Simulation summary

HSE06 on r2SCAN geometries run on amorphous oxide with a metal composition of In:Ga:Zn = 4:2:3, In atom (bonded to 6 O at 2.09 to 2.28 Å), quenched structure 5, no defects (remark: such values missed their lab check, which had only other elements; a learned potential made the glass) finished: quadrupole coupling constant C_Q of ¹¹⁵In = 181 MHz
DFT-r2SCAN run on amorphous Ga2O3, Ga atom (neighbours O at 1.82, 1.84, 1.89 and 1.91 Å; nearest metal Ga at 2.82 Å; 5.13 Å from the defect) at an O vacancy holding one H (charge 0; as H on metal; the missing O was bonded to 3 Ga; nearest metals Ga at 1.9 Å, Ga at 2.0 Å, Ga at 2.4 Å, Ga at 3.4 Å and Ga at 3.6 Å) (remark: not checked against measurements; a learned potential made the glass; it may ionize in a larger cell; this method's Ga and In couplings were 30 to 70% too small in two measured radicals; the isotropic part lacks core polarization; this form is never the stable one in HSE06) finished: a_iso for ⁶⁹Ga = 138 MHz, ⁶⁹Ga hyperfine tensor principal component with the smallest absolute value = 136 MHz, intermediate-magnitude principal value of the ⁶⁹Ga hyperfine tensor = 137 MHz, largest-magnitude principal value of the ⁶⁹Ga hyperfine tensor = 140 MHz
r2SCAN-D4//ωB97X-D3(BJ) run on gaseous Rh(NMe2)2, name: bis(dimethylamido)rhodium (remark: not checked against measurements; a ground state's spin is unsure) finished: adiabatic ionisation energy = 6.48 eV, EA_ad = 1.00 eV, anion vertical electron detachment energy (VEDE) = 1.00 eV
CCSD(T)//PBE0-D3(BJ) run on the gas-phase reaction Si2Cl6 + HF → Si(SiCl3)FCl2 + HCl finished: reaction enthalpy at 298 K = -44.5 kJ mol⁻¹
r2SCAN-D4//ωB97X-D3(BJ) run on gas-phase dissociative electron attachment e⁻ + ZnCp2 → ZnCp⁻ + Cp (remark: not checked against measurements) finished: thermochemical reaction threshold ΔE(0 K) = 0.66 eV
DFT-PBEsol run on planar-constrained hexagonal h-Al0.67Sc0.33N with 8.33% of the cations replaced by Y, lattice-matched in plane to wurtzite (0001), biaxially strained by -1%, one SQS supercell (Al28Sc16Y4N48) (remark: not checked against measurements) finished: lattice parameter a = 3.300 angstrom, cell length c = 4.583 angstrom
r2SCAN on r2SCAN+rVV10 geometries run on pristine Mo(110), surface Mo atom (bonded to 10 Mo, and to Si of the adsorbate; level with the adsorbate-free surface's top heavy atom) beside reacted SiMe3Cl (split into C3H9Si (on Mo) and Cl (on Mo)), at a coverage of 0.89/nm² (remark: other products may be lower) finished: Bader charge on Mo in the ground state = 0.05 e, Bader charge of Mo with the core hole (hole charge included) = -0.41 e
DFT-HSE06 run on 4H-silicon carbide, O-O pair (O(C)–O(C)), 4H polytype, charge -1, spin 1/2, on the hexagonal site of C and the hexagonal site of C, about C1 symmetry, nucleus: Si with 3 C at 1.90 to 1.95 Å, 2.98 Å from the atom with the most spin finished: integrated spin magnetization in the atom's Voronoi volume = 0.106 electrons, local s-channel spin population (PAW-sphere projection) = 0.017 electrons, local p-channel spin population (PAW-sphere projection) = 0.033 electrons, atomic d spin population ρd (PAW sphere) = 0.003 electrons
DFT-r2SCAN run on monoclinic HfO2 with a (112) twin boundary (remark: from thin grains and few k-points, so it can be tenths of an eV off; the two grains' band edges are offset, which narrows the gap; a lower structure may exist) finished: energy of the highest occupied state relative to the bulk valence-band top = -0.02 eV, lowest unoccupied level relative to the bulk conduction band minimum = 0.13 eV
RPBE//rev-vdW-DF2 run on cyclo[CCHCHCHCHCH] adsorbed on Cu(111) (remark: the same calculation in rev-vdW-DF2 missed its lab check) finished: formation energy with CH4(g) and H2(g) as reference states = 8.62 eV
ωB97M-V//ωB97X-D3(BJ) run on gaseous BCl2I, name: dichloroiodoborane (remark: not checked against measurements) finished: vertical electron affinity = 0.19 eV, EA_ad = 0.73 eV, anion vertical electron detachment energy (VEDE) = 1.76 eV
r2SCAN with semicore states run on indium zinc oxide (amorphous, 2 In per 1 Zn), Zn atom (bonded to 4 O at 1.93 to 2.09 Å), quenched structure 1, no defects (remark: such values missed their lab check; a learned potential made the glass) finished: ⁶⁷Zn quadrupole coupling C_Q (eQV_zz/h) = -22.4 MHz